First-principles data

α-Al₂O₃, palladium dopant on an aluminum site, total magnetic moment 2 μB for q = -1 and 1 μB for q = -2 by DD-r²SCAN (remark: such barriers missed their lab check, and real ones can be far lower) → Marcus capture barrier (electron capture at charge -1) 0.44 eV
β-Si₃N₄ (P6₃/m), arsenic dopant on a nitrogen site, N sublattice position coordinated by 3 Si atoms, mean separation 1.73 Å, total spin magnetization 0 μB (charge state +2), 1 μB (charge state +1) by HISS (remark: one charge is never the lowest (negative U); other motions may carry the capture; such barriers missed their lab check, and real ones can be far lower) → Marcus capture barrier (hole capture at charge +1) 0.02 eV
InGaZnO4 (P2/m), Ir on Ga's site, with its cations ordered, net spin 0 μB at charge +2 and 1 μB at charge +1 by r²SCAN (remark: a lower electronic state was found; such barriers missed their lab check, and real ones can be far lower) → Marcus capture barrier (electron capture at charge +2) 0.01 eV, classical capture barrier from the configuration-coordinate curves (hole capture at charge +1) 0.04 eV, Marcus capture barrier (hole capture at charge +1) 0.05 eV
wurtzite GaN, platinum at an interstitial site, total magnetic moment 0 μB for q = +4 and 1 μB for q = +3 by r²SCAN (remark: one charge is never the lowest (negative U); one charge would lose its carrier to a band; such barriers missed their lab check, and real ones can be far lower) → Marcus capture barrier (electron capture at charge +4) 1.02 eV, classical capture barrier from the configuration-coordinate curves (hole capture at charge +3) 0.39 eV, Marcus capture barrier (hole capture at charge +3) 0.37 eV
wurtzite AlN, calcium dopant on an aluminum site, total magnetic moment 2 μB for q = +1 and 1 μB for q = 0 by r²SCAN (remark: from an extrapolated curve; such barriers missed their lab check, and real ones can be far lower) → Marcus capture barrier (hole capture at charge 0) 0.08 eV
alpha-quartz SiO2 (P3221), Pb on Si's site, net spin 1 μB at charge -1 and 0 μB at charge -2 by HISS (remark: other motions may carry the capture; one vibration describes it poorly; such barriers missed their lab check, and real ones can be far lower) → Marcus capture barrier (electron capture at charge -1) 0.20 eV
diamond cubic Si, substitutional palladium atom, total magnetic moment 1 μB for q = +1 and 0 μB for q = 0 by HISS (remark: the spin is unsure; a lower electronic state was found; other motions may carry the capture; the carrier changes its orbital on the way; such barriers missed their lab check, and real ones can be far lower) → Marcus capture barrier (electron capture at charge +1) 0.66 eV
monoclinic ordered Hf₀.₅Zr₀.₅O₂ (Pc), copper dopant on a hafnium site, total magnetic moment 2 μB for q = -1 and 1 μB for q = -2 by r²SCAN (remark: the host also self-traps holes; such barriers missed their lab check, and real ones can be far lower) → Marcus capture barrier (hole capture at charge -2) 0.05 eV
4H-SiC (P63mc), Sc on Si's site, on the quasi-cubic site of Si, net spin 1 μB at charge 0 and 0 μB at charge -1 by DD-r²SCAN (remark: such barriers missed their lab check, and real ones can be far lower) → Marcus capture barrier (hole capture at charge -1) 0.03 eV
hexagonal La2O3 (P-3m1), Zr on La's site, net spin 1 μB at charge 0 and 0 μB at charge -1 by r²SCAN (remark: from an extrapolated curve; such barriers missed their lab check, and real ones can be far lower) → Marcus capture barrier (electron capture at charge 0) 0.08 eV
zinc-blende GaAs, iridium at an interstitial site, total magnetic moment 1 μB for q = 0 and 0 μB for q = -1 by DD-r²SCAN (remark: other motions may carry the capture; the carrier changes its orbital on the way; such barriers missed their lab check, and real ones can be far lower) → Marcus capture barrier (hole capture at charge -1) 0.68 eV
m-HfO₂, ruthenium dopant on a hafnium site, total magnetic moment 2 μB for q = 0 and 1 μB for q = -1 by HSE06 (remark: such barriers missed their lab check, and real ones can be far lower) → Marcus capture barrier (electron capture at charge 0) 1.32 eV